Task: estimate the r2SCAN molecular dynamics result for the recoil ejection of SiCl from the surface of p(2×2)-reconstructed Si(100) slab (initially adsorbate-free, tilted dimers) with Cl added at a surface density of 3.4 nm⁻² (1.18 nm² cell, 0 K, one simulation of a 9.252 eV kick along the outward normal to the whole SiCl unit, which is anchored by 3 Si-Si bonds and whose Si sits 1.94 Å below the top atom).
Answer: restoring force on SiCl at 119.84 fs 0.55 eV/Å and restoring force on SiCl at 157.23 fs 0.18 eV/Å